Calculated properties

| formula | space group | system | method | remark | result |
|---|---|---|---|---|---|
| CoMoWTi | Imm2 | +1% strain along [010], no Poisson relaxation | r²SCAN | - | electronic density of states near the Fermi level (within about 0.2 eV) 0.720 states/eV per atom; Fermi velocity averaged over the Fermi surface 4.142 10⁵ m/s; spin polarization near EF 22.42 %; largest local spin magnetic moment μ_spin 1.532 μB |
| MoPbSe₃Te | Pm | - | SOGGA11 | - | electronic density of states near the Fermi level (within about 0.2 eV) 0.588 states/eV per atom |
| Co₂ZrEr | Fm3̄m | +3% biaxial strain parallel to (110), zero out-of-plane strain | GGA-PBEsol | doubtful | electronic density of states near the Fermi level (within about 0.2 eV) 1.873 states/eV per atom; Fermi velocity averaged over the Fermi surface 1.307 10⁵ m/s; spin polarization near EF -64.55 %; E(ε) − E(0) 22.52 meV/atom |
| Ni₃Ru₃IrMo | P4̄m2 | - | v2-sregTM | - | electronic density of states near the Fermi level (within about 0.2 eV) 1.125 states/eV per atom |
| Al₃Ir₃NbTa₂ | Amm2 | - | TM | - | electronic density of states near the Fermi level (within about 0.2 eV) 0.416 states/eV per atom |
| Zr5WZn2 | I4/mmm | - | r²SCAN | - | electronic density of states near the Fermi level (within about 0.2 eV) 1.057 states/eV per atom |
| GaZnNi₄Hf₂ | P3̄m1 | +1.6% uniaxial strain parallel to [11̄00] | GGA-PBEsol | - | electronic density of states near the Fermi level (within about 0.2 eV) 0.638 states/eV per atom; E(ε) − E(0) 1.669 meV/atom; uniaxial stress (tension positive) 2.581 GPa |
| In₂Ge | Fm3̄m | - | vdW-DF-cx | doubtful | electronic density of states near the Fermi level (within about 0.2 eV) 0.234 states/eV per atom |
| Mo₃WNb₃ | Fmm2 | -2.25% strain along [010], no Poisson relaxation | GGA-PBEsol | - | electronic density of states near the Fermi level (within about 0.2 eV) 0.582 states/eV per atom; E(ε) − E(0) 10.82 meV/atom; uniaxial stress (tension positive) -9.055 GPa |
| WB₄ | Immm | +2.25% [100]/[010] shear strain | HISS+SOC | - | electronic density of states near the Fermi level (within about 0.2 eV) 0.055 states/eV per atom; E(ε) − E(0) 4.232 meV/atom; σ_shear 7.334 GPa |
| Zn4As | Pm-3m | - | GGA-PBEsol | - | electronic density of states near the Fermi level (within about 0.2 eV) 0.363 states/eV per atom; C11 112.5 GPa; C12 6.36 GPa; C44 -9.85 GPa |
| W₂CrTa₃C₃ | P3m1 | - | r²SCAN | - | electronic density of states near the Fermi level (within about 0.2 eV) 0.371 states/eV per atom; Hill shear modulus 154.0 GPa; Young's modulus E in the Hill approximation 391.8 GPa; C11 514.5 GPa; C12 166.5 GPa; C13 175.3 GPa |